Calculated properties

AM05 gives MgAuZn2 (I-4m2, No. 119) a ΔEf of -0.23 eV per atom.
MACE-MPA-0 (machine-learned potential) gives CaSe2O5 (calcium diselenite) (C2/c, No. 15) a lowest ω_opt(Γ) (< 0 if imaginary) of -38.07 cm-1.